DFT results

Q: What does r²SCAN give for Zn3Mg3S5Se (P1, No. 1) (-2.4% uniaxial strain along [100])?
A: The electron effective mass is 0.23 m_e.